First-principles data

Fe2W3O8 in Cc was studied in r2SCAN+U, where its heat of formation equals -1.81 eV atom⁻¹.
Zn2GeP2Te in I-4m2 was studied in r2SCAN+rVV10, where its heat of formation equals -0.30 eV atom⁻¹.
Within r2SCAN, Th2SnGeTe2 in Pmm2 is found to have a heat of formation of -1.13 eV atom⁻¹.
Within r2SCAN, La3AgIn2S8 in I-42d is found to have a heat of formation of -1.61 eV atom⁻¹.